Simulation summary

Ni₂As (Fm-3m, #225), Fe substituting for Ni, 1 out of 16 by mBEEF -> largest spin moment on one atom 2.062 μB
In₁₈Ga₆SbSe₂₃ (P31m, #157) by vdW-DF2 (remark: doubtful) -> largest spin moment on one atom 0.018 μB
Rb₄IrO₄ (100) (I4/m, #87), 8.2 Å thick by HISS (remark: not the ground state) -> largest spin moment on one atom 1.504 μB
NaFe₂BiO₆ (R3, #146) by r2SCAN+rVV10 -> largest spin moment on one atom 3.687 μB
K4MnBr6 (R-3c) by DFT (PBEsol) -> largest spin moment on one atom 4.487 μB
trirutile Ta₂VO₆ (100), 9.5 Å thick by r2SCAN meta-GGA (remark: not the ground state) -> largest spin moment on one atom 2.237 μB
ZrP₂O₆F₂ (P-3, #147), neutral vacant F site, 33 atoms per supercell by rev-vdW-DF2 -> largest spin moment on one atom 0.268 μB
Ge₄SSe₃, B substituting for Ge (site 3 of 4) in a sheet, 1 out of 16 by HSE06 hybrid DFT -> largest spin moment on one atom 0.156 μB
pyrite-type PbO₂ (Pa-3, #205), Sc substituting for Pb, 1 out of 8 by r2SCAN meta-GGA -> largest spin moment on one atom 0.122 μB
Pd6MnNiS8 (P2/m) by HSE06 hybrid DFT -> largest spin moment on one atom 4.326 μB
Cs₄RhO₄ (010) (C2/m, #12), 6.6 Å thick by HISS -> largest spin moment on one atom 1.601 μB
VSnPtS₆ (Cm, #8), 2D form, 2 monolayers by HSE06+D3(BJ) -> largest spin moment on one atom 1.119 μB